Calculated properties

| Compound | System | Method | Remark | ΔE_ZPE (free gas + empty glass → pre-reactive complex) [eV] | ZPE of the transition state minus that of the free gas and the empty glass [eV] | ΔE_ZPE for the reaction (starting from the free gas and the empty glass) [eV] |
|---|---|---|---|---|---|---|
| Si30C10O55H30 supercell representing OSG (SiCOH) with 1 terminal methyl per 3 Si | reaction Si-O + H2O → Si-OH + H-O of one molecule with one Si-O bond, for one representative 1.62 Å Si–O bond, attacked Si coordinated by 4 O, leaving O by 2 Si, Si–O–Si angle 132° | r2SCAN+rVV10 | the glass is a bond-switching model | 0.08 | 0.03 | 0.10 |